At the r2SCAN level, the (101) surface plane of CoCuSn₄ [P4/mmm] (film thickness 3.6 Å) shows a ⟨dNN⟩ of 2.693 Å, a geometric slab thickness excluding atomic radii of 1.767 Å and a closest atom–atom distance of 2.683 Å.
According to r2SCAN, Au₄GeO₆Si [P1] (remark: doubtful: two programs disagree under PBEsol) has a ⟨dNN⟩ of 1.787 Å, a lattice parameter a of 5.161 Å, a unit-cell edge length b of 6.471 Å and an average distance between Ge and its 4 nearest neighbours of 1.767 Å.
According to r2SCAN, the (100) surface of Pt3Si [Pnma] (5.5 Å film) has a ⟨dNN⟩ of 2.331 Å, a geometric slab thickness excluding atomic radii of 4.426 Å and a closest atom–atom distance of 2.274 Å.
According to HSE06, the (001) surface plane of BeP₂ [P4₁2₁2] (film thickness 4.2 Å) has a ⟨dNN⟩ of 2.114 Å, a geometric slab thickness excluding atomic radii of 2.775 Å and a closest atom–atom distance of 2.107 Å.
At the HSE06 level, the (001) surface plane of ScSe₂ [C2/m] (film thickness 10.4 Å) shows a ⟨dNN⟩ of 2.524 Å, a geometric slab thickness excluding atomic radii of 8.224 Å and a closest atom–atom distance of 2.374 Å.
According to r2SCAN, the (010) surface plane of Pt₂Se₂Y₇ [Imm2] (film thickness 15.1 Å) has a ⟨dNN⟩ of 2.847 Å, a geometric slab thickness excluding atomic radii of 13.99 Å and a closest atom–atom distance of 2.692 Å.
According to r2SCAN, the (100) surface plane of orthorhombic FeS₂ (film thickness 4.4 Å) has a ⟨dNN⟩ of 2.119 Å, a geometric slab thickness excluding atomic radii of 3.873 Å and a closest atom–atom distance of 2.098 Å.
At the r2SCAN level, the (100) surface plane of Ru₅Ta₂V [Pbam] (film thickness 8.0 Å) shows a ⟨dNN⟩ of 2.479 Å, a geometric slab thickness excluding atomic radii of 6.881 Å and a closest atom–atom distance of 2.273 Å.
At the r2SCAN level, the (100) surface of ScTiP [P4/nmm] (13.0 Å film) shows a ⟨dNN⟩ of 2.626 Å, a geometric slab thickness excluding atomic radii of 11.39 Å and a closest atom–atom distance of 2.557 Å.
At the PBEsol level, the (100) surface plane of AlAu₈ [C2/m] (film thickness 4.4 Å) shows a ⟨dNN⟩ of 2.772 Å, a geometric slab thickness excluding atomic radii of 2.807 Å and a closest atom–atom distance of 2.733 Å.
According to r2SCAN, the (110) surface plane of AuNb₃ [P4/mmm] (film thickness 4.8 Å) has a ⟨dNN⟩ of 2.657 Å, a geometric slab thickness excluding atomic radii of 2.452 Å and a closest atom–atom distance of 2.598 Å.
According to r2SCAN, the (112̄0) surface plane of CuPt₂Sc₄Zn [R3̄m] (film thickness 6.9 Å) has a ⟨dNN⟩ of 2.748 Å, a geometric slab thickness excluding atomic radii of 4.862 Å and a closest atom–atom distance of 2.610 Å.
At the r2SCAN level, the (110) surface plane of Mg₅Zr₄ [I4/mmm] (film thickness 13.9 Å) shows a ⟨dNN⟩ of 3.069 Å, a geometric slab thickness excluding atomic radii of 11.56 Å and a closest atom–atom distance of 3.003 Å.
According to HSE06+D3, a sheet of Hf4S5SeTe2 [Pm] (2 layers) has a ⟨dNN⟩ of 2.589 Å, a z_max − z_min of the atomic positions of 9.984 Å and a mean layer spacing of 6.497 Å.
At the r2SCAN level, the (010) surface of AuCoS2 [P2/c] (13.2 Å film) shows a ⟨dNN⟩ of 2.231 Å, a geometric slab thickness excluding atomic radii of 11.70 Å and a closest atom–atom distance of 2.119 Å.
At the r2SCAN level, the (112̄0) surface plane of Ag₂As₂CaSr [P3̄m1] (film thickness 8.9 Å) shows a ⟨dNN⟩ of 2.763 Å, a geometric slab thickness excluding atomic radii of 6.893 Å and a closest atom–atom distance of 2.596 Å.
At the r2SCAN level, the (11-20) surface of CsBrF6 [R-3m] (8.6 Å film) shows a ⟨dNN⟩ of 2.046 Å, a geometric slab thickness excluding atomic radii of 8.409 Å and a closest atom–atom distance of 1.876 Å.
According to PBEsol, a film with its surfaces parallel to the (001) planes of NiSi (~11 Å thick, outermost Ni replaced by Hf) has a ⟨dNN⟩ of 2.324 Å, a z_max − z_min of the atomic positions of 10.66 Å and a shortest interatomic distance between a substituted site and the remainder of the film of 2.684 Å.
According to r2SCAN, the (100) surface of PtZn3 [I4/mmm] (7.6 Å film) has a ⟨dNN⟩ of 2.590 Å, a geometric slab thickness excluding atomic radii of 6.168 Å and a closest atom–atom distance of 2.562 Å.
At the PBEsol level, the (110) surface plane of Ag₂Cu [Fmmm] (film thickness 7.6 Å) shows a ⟨dNN⟩ of 2.636 Å, a geometric slab thickness excluding atomic radii of 7.071 Å and a closest atom–atom distance of 2.382 Å.
At the r2SCAN level, the (100) surface plane of Cu₂RuTa [I4/mmm] (film thickness 7.3 Å) shows a ⟨dNN⟩ of 2.492 Å, a geometric slab thickness excluding atomic radii of 5.371 Å and a closest atom–atom distance of 2.432 Å.
At the r2SCAN level, the (100) surface plane of As₂BaPt₂ [I4/mmm] (film thickness 6.7 Å) shows a ⟨dNN⟩ of 2.677 Å, a geometric slab thickness excluding atomic radii of 4.775 Å and a closest atom–atom distance of 2.422 Å.
At the r2SCAN level, the (110) surface of Cs2Ni3S4 [Fmmm] (5.0 Å film) shows a ⟨dNN⟩ of 2.410 Å, a geometric slab thickness excluding atomic radii of 4.829 Å and a closest atom–atom distance of 2.077 Å.
According to HSE06, the (101) surface of LaAgF4 [P4/mmm] (6.6 Å film) has a ⟨dNN⟩ of 2.386 Å, a geometric slab thickness excluding atomic radii of 5.106 Å and a closest atom–atom distance of 2.296 Å.
At the r2SCAN level, the (001) surface plane of Ca₃Co₄Ga₂ [C2/m] (film thickness 7.7 Å) shows a ⟨dNN⟩ of 2.526 Å, a geometric slab thickness excluding atomic radii of 6.279 Å and a closest atom–atom distance of 2.308 Å.
According to r2SCAN, the (101) surface plane of SbTi₃ [I4/mcm] (film thickness 9.3 Å) has a ⟨dNN⟩ of 2.695 Å, a geometric slab thickness excluding atomic radii of 7.961 Å and a closest atom–atom distance of 2.600 Å.
At the r2SCAN level, the (110) surface plane of Co₄Hf₅Zr [P4/mmm] (film thickness 4.4 Å) shows a ⟨dNN⟩ of 2.517 Å, a geometric slab thickness excluding atomic radii of 2.252 Å and a closest atom–atom distance of 2.437 Å.
At the r2SCAN level, the (010) surface plane of O₄PdPtRb₂ [Amm2] (film thickness 9.7 Å) shows a ⟨dNN⟩ of 2.161 Å, a geometric slab thickness excluding atomic radii of 7.189 Å and a closest atom–atom distance of 1.947 Å.
At the r2SCAN level, the (110) surface plane of Ca₂Ir₂La₃ [C2/m] (film thickness 3.7 Å) shows a ⟨dNN⟩ of 2.734 Å, a geometric slab thickness excluding atomic radii of 3.247 Å and a closest atom–atom distance of 2.692 Å.
At the r2SCAN level, the (110) surface of Ti3NbFe2 [P4/mmm] (8.3 Å film) shows a ⟨dNN⟩ of 2.486 Å, a geometric slab thickness excluding atomic radii of 6.362 Å and a closest atom–atom distance of 2.330 Å.
According to PBEsol, a film with its surfaces parallel to the (0001) planes of Ge₃N₄ (~8 Å thick, outermost N replaced by Sb) has a ⟨dNN⟩ of 1.921 Å, a z_max − z_min of the atomic positions of 8.923 Å and a shortest interatomic distance between a substituted site and the remainder of the film of 3.005 Å.
According to PBEsol, a film with its surfaces parallel to the (110) planes of Ca₅In₄Zn (~8 Å thick, outermost In replaced by Tl) has a ⟨dNN⟩ of 3.214 Å, a z_max − z_min of the atomic positions of 5.585 Å and a shortest interatomic distance between a substituted site and the remainder of the film of 3.257 Å.